Simulation summary

- Sr-substituted Zn0.67Mg0.33O in the layered hexagonal phase, kept flat, with Sr at 16.7% cation-site occupancy, stress-free, one quasi-random Zn24Mg16Sr8O48 cell: r2SCAN (remark: not checked against measurements) energy relative to the wurtzite-type (B4) structure 72.3 meV per formula unit